AlB2W2(001) surface (Pmmn, orthorhombic) by r2SCAN meta-GGA -> work function 3.54 eV
Ge51Pb (R3, rhombohedral) by r2SCANh -> formation energy 0.11 eV/atom
Ga2GeSr5(112) surface (I4/mcm, tetragonal) by r2SCAN meta-GGA (remark: on (112), C next to Sr, H to Ga and Sr) -> barrier to splitting gaseous CH4 in r2SCAN 0.85 eV, barrier to splitting adsorbed CH4 in r2SCAN 0.99 eV, transition-state energy for splitting CH4 in r2SCAN 0.85 eV, energy of CH4's fragments side by side in r2SCAN -0.44 eV
Sr3BiI3 (Pm-3m) by r2SCAN+rVV10 -> bulk modulus 26 GPa
BCo8Ge7 (Pm, monoclinic) by r2SCAN meta-GGA -> density 8.16 g/cm³, energy above competing phases 132 meV/atom, cohesive energy 4.43 eV/atom, states at Fermi level 0.41 per eV per atom
PtSiTi (F-43m, cubic), point defect H_i by the study of a defect (r2SCAN+rVV10, against HSE06's band edges) -> defect's formation energy in mid-gap, under the growth that favours it 1.81 eV
Li4BiTa2SbO12 (Pc) by r2SCAN+rVV10 -> density 7.16 g/cm³, energy above competing phases 18 meV/atom, cohesive energy 5.41 eV/atom
orthorhombic LaGaO3 (Pnma) by a fit to the RPA's screening (on r2SCAN's bands) -> inverse range of the screening 1.48 Å⁻¹